Computed values

At the Stillinger-Weber (force field) level, a two-dimensional structure of W<sub>2</sub>Se<sub>3</sub>S shows a mean in-plane Young's modulus of the sheet of 123.7 N/m.

According to PET-OMAD-S (machine-learned potential), Nb<sub>3</sub>WMo<sub>3</sub> (space group No. 160) (+1% biaxial strain in the (0001) plane) has a volume of 17 Å³ per atom.

At the GGA-PBE level, Pb2BiTaO6 (space group P4/mmm) shows a formation energy of -1.5 eV per atom.

At the r2SCAN+D4+SOC level, Zn<sub>2</sub>BiBr (space group No. 160) shows a density of states within about 0.2 eV of the Fermi level of 0.087 states/eV per atom.

According to revPBE, FeCo2PdB4 (space group Pm) (remark: doubtful) has a density of states within about 0.2 eV of the Fermi level of 0.228 states/eV per atom.

At the r2SCAN+rVV10 level, NaVPO5 (space group C2/c) (spins alternating (001) planes) shows a largest spin moment on one atom of 0.980 μB.

According to PET-MAD-S 1.6 (machine-learned potential), Y3ScCu4 (space group Im-3m) (-1.5% biaxial strain in the (001) plane) has a volume of 20 Å³ per atom.

At the rev-vdW-DF2 level, SnHg<sub>3</sub>S<sub>3</sub>Te (space group No. 25) shows a density of states within about 0.2 eV of the Fermi level of 0.280 states/eV per atom.

At the mBJ level, SnPbHf<sub>2</sub>O<sub>6</sub> (space group No. 38) shows a computed smallest direct gap of 2.643 eV.

According to GGA-PBEsol, rubidium cadmium trichloride (space group No. 186) (remark: without LO-TO splitting) has a highest zone-center phonon of 259 cm⁻¹.

At the HSE06@PBE level, Ga4Se3S (space group P3m1) (-3% biaxial strain in the (0001) plane) shows a computed smallest direct gap of 2.497 eV.

At the GGA-PBEsol level, BiTlSe2 (space group R-3m) shows a volume of 29 Å³ per atom.

According to DFT-LDA, MnFe<sub>2</sub>Ni<sub>3</sub> (space group No. 123) (+0.8% biaxial strain in the (001) plane) has a strain normal to the (001) plane of -0.819 %.

At the PBE+D3(BJ) level, elemental selenium (space group No. 152) (at 1.5 GPa) shows a computed band gap of 0.3 eV. In experiments on Se (P3121) at ambient pressure, the band gap is 1.86 eV.

At the PET-OMAD-S (machine-learned potential) level, HfSi5C6 (space group P3m1) shows a lowest optical phonon at the zone centre (negative if imaginary) of -71.25 cm⁻¹.

According to PBE+D3(BJ), Al<sub>4</sub>AsSb<sub>3</sub> (space group No. 38) has a hole mass (harmonic mean over directions) of 0.185 m_e, a shear modulus (Hill average) of 32.60 GPa and a Young's modulus (Hill average) of 82.09 GPa.